| Compound | Functional | Spin moment of ytterbium [μ_B] |
|---|---|---|
| Yb2CdS4 thiospinel | vdW-DF3-opt2 | 0.45 |